DFT results

the gas-phase dissociative electron attachment e⁻ + HNiPr2 → NHiPr⁻ + iPr, parent molecule: diisopropylamine by B2GP-PLYP-D3(BJ)//ωB97X-D3(BJ) (remark: not checked against measurements) -> thermochemical threshold energy at 0 K 2.64 eV
gas-phase electron-impact dissociative ionization MgCl(SH) + e⁻ → SH⁺ + MgCl + 2e⁻ by ωB97M-V//ωB97X-D3(BJ) (remark: not checked against measurements) -> thermochemical threshold energy at 0 K 13.98 eV
gas-phase dissociative electron attachment e⁻ + MoCp2H2 → MoCpH2 + Cp⁻ by r²SCAN-D4//ωB97X-D3(BJ) (remark: not checked against measurements) -> thermochemical threshold energy at 0 K 3.08 eV
the gas-phase dissociative ionization e⁻ + HCOOH → HOCO⁺ + H + 2 e⁻, parent molecule: formic acid by B2GP-PLYP-D3(BJ)//ωB97X-D3(BJ) (remark: this method's mean absolute error is over its lab check's limit) -> thermochemical threshold energy at 0 K 12.14 eV
the gas-phase dissociative electron attachment e⁻ + YHCl2 → YHCl + Cl⁻ by B2GP-PLYP-D3(BJ)//ωB97X-D3(BJ) (remark: not checked against measurements) -> thermochemical threshold energy at 0 K 1.82 eV
F-loss channel forming CN⁻ in DEA to gaseous FCN, parent molecule: cyanogen fluoride by PBE0-D3(BJ)//ωB97X-D3(BJ) (remark: not checked against measurements) -> thermochemical threshold energy at 0 K 1.52 eV
gas-phase dissociative ionization e⁻ + Zn(MeCp) → Zn⁺ + MeCp + 2 e⁻ by CCSD(T)//ωB97X-D3(BJ) (remark: not checked against measurements) -> thermochemical threshold energy at 0 K 10.24 eV
gas-phase ion-pair formation e⁻ + WCl5(OEt) → WCl5⁻ + OEt⁺ (rearranged) + e⁻ by B2GP-PLYP-D3(BJ)//ωB97X-D3(BJ) (remark: not checked against measurements) -> thermochemical threshold energy at 0 K 6.15 eV
gas-phase ion-pair formation e⁻ + InMe2(nBu) → InMe(nBu)⁺ + CH3⁻ + e⁻ by B2GP-PLYP-D3(BJ)//ωB97X-D3(BJ) (remark: not checked against measurements) -> thermochemical threshold energy at 0 K 8.19 eV
reaction GeF3Br(g) + e⁻ → GeF3(g) + Br⁻(g) by ωB97M-V//ωB97X-D3(BJ) (remark: not checked against measurements) -> thermochemical threshold energy at 0 K 0.06 eV
gas-phase dissociative ionization e⁻ + 2-C4F6 → CF3CC + CF3⁺ + 2 e⁻, parent molecule: hexafluoro-2-butyne by r²SCAN-D4//ωB97X-D3(BJ) -> thermochemical threshold energy at 0 K 14.20 eV
reaction S(O)H(g) + e⁻ → SH(g) + O⁻(g) by B2GP-PLYP-D3(BJ)//ωB97X-D3(BJ) (remark: not checked against measurements) -> thermochemical threshold energy at 0 K 2.71 eV
Co(NO)(PF3)⁺ + CO + 2e⁻ channel in electron ionization of gas-phase Co(CO)(NO)(PF3) by B2GP-PLYP-D3(BJ)//ωB97X-D3(BJ) (remark: not checked against measurements) -> thermochemical threshold energy at 0 K 8.67 eV
reaction AlHCl(g) + e⁻ → AlH(g) + Cl⁻(g) by B2GP-PLYP-D3(BJ)//ωB97X-D3(BJ) (remark: not checked against measurements) -> thermochemical threshold energy at 0 K 0.15 eV
gas-phase ion-pair formation e⁻ + SiH2(NMe3) → SiH2⁻ + NMe3⁺ + e⁻ by ωB97M-V//ωB97X-D3(BJ) (remark: not checked against measurements) -> thermochemical threshold energy at 0 K 8.11 eV
the gas-phase ion-pair formation e⁻ + As(SiH3)2 → As(SiH3)⁻ + SiH3⁺ + e⁻ by r²SCAN-D4//ωB97X-D3(BJ) (remark: not checked against measurements) -> thermochemical threshold energy at 0 K 9.33 eV
gas-phase dissociative electron attachment e⁻ + Ti(iPr)Cl3 → TiCl3 + iPr⁻ by ωB97M-V//ωB97X-D3(BJ) (remark: not checked against measurements) -> thermochemical threshold energy at 0 K 2.17 eV
gas-phase ion-pair formation e⁻ + As(NMe2)2 → As(NMe2)⁺ + NMe2⁻ + e⁻ by ωB97M-V//ωB97X-D3(BJ) (remark: not checked against measurements) -> thermochemical threshold energy at 0 K 8.70 eV
gas-phase dissociative electron attachment e⁻ + TiCl(OMe) → TiCl⁻ + OCH3 by CCSD(T)//ωB97X-D3(BJ) (remark: not checked against measurements) -> thermochemical threshold energy at 0 K 3.82 eV
gas-phase dissociative electron attachment e⁻ + Ti(NH2)(NMe2) → Ti(NMe2) + NH2⁻ by ωB97M-V//ωB97X-D3(BJ) (remark: not checked against measurements; a structure keeps a stray imaginary mode; a ground state's spin is unsure) -> thermochemical threshold energy at 0 K 3.38 eV
gas-phase dissociative ionization e⁻ + PH(NHMe)2 → PH(NHMe) + NHMe⁺ (rearranged) + 2 e⁻ by CCSD(T)//ωB97X-D3(BJ) (remark: not checked against measurements) -> thermochemical threshold energy at 0 K 9.11 eV
electron-impact ion-pair formation from gas-phase BF(OH)2 giving B(OH)2⁺ and F⁻ by B2GP-PLYP-D3(BJ)//ωB97X-D3(BJ) (remark: not checked against measurements) -> thermochemical threshold energy at 0 K 10.56 eV
Cl-loss channel forming CoF2⁻ in DEA to gaseous CoF2Cl by r²SCAN-D4//ωB97X-D3(BJ) (remark: not checked against measurements) -> thermochemical threshold energy at 0 K 0.62 eV
dissociative ionization of gaseous BH by electron impact to form B⁺ + H + 2 e⁻ by B2GP-PLYP-D3(BJ)//ωB97X-D3(BJ) (remark: not checked against measurements) -> thermochemical threshold energy at 0 K 11.86 eV
NH2⁻ formation via Co atom loss upon electron attachment to gas-phase Co(NH2) by PBE0-D3(BJ)//ωB97X-D3(BJ) (remark: not checked against measurements) -> thermochemical threshold energy at 0 K 2.17 eV
gas-phase ion-pair formation e⁻ + ZrCp(NH2)2 → ZrCp(NH2)⁺ + NH2⁻ + e⁻ by B2GP-PLYP-D3(BJ)//ωB97X-D3(BJ) (remark: not checked against measurements) -> thermochemical threshold energy at 0 K 9.44 eV
gas-phase electron-impact dissociative ionization e + H2O → OH⁺ + H + 2e by PBE0-D3(BJ)//ωB97X-D3(BJ) (remark: not checked against measurements) -> thermochemical threshold energy at 0 K 17.83 eV
gas-phase dissociative ionization e⁻ + In(NMe2) → In + NMe2⁺ + 2 e⁻ by B2GP-PLYP-D3(BJ)//ωB97X-D3(BJ) (remark: not checked against measurements; a ground state's spin is unsure; the ion is taken intact, though it has a lower isomer) -> thermochemical threshold energy at 0 K 11.37 eV
the gas-phase dissociative ionization e⁻ + Co(CO) → Co + CO⁺ + 2 e⁻ by r²SCAN-D4//ωB97X-D3(BJ) (remark: not checked against measurements) -> thermochemical threshold energy at 0 K 15.43 eV
the gas-phase dissociative ionization e⁻ + Ta(O)Me3 → Ta(O)Me2⁺ + CH3 + 2 e⁻ by ωB97M-V//ωB97X-D3(BJ) (remark: not checked against measurements) -> thermochemical threshold energy at 0 K 10.86 eV
gas-phase dissociative electron attachment e⁻ + Rh(MeCp)2 → Rh(MeCp)⁻ + MeCp by r²SCAN-D4//ωB97X-D3(BJ) (remark: not checked against measurements) -> thermochemical threshold energy at 0 K 3.08 eV
gas-phase dissociative ionization e⁻ + InMe2(hfac) → InMe(hfac) + CH3⁺ + 2 e⁻, hfac: hexafluoroacetylacetonato by ωB97M-V//ωB97X-D3(BJ) (remark: not checked against measurements) -> thermochemical threshold energy at 0 K 12.59 eV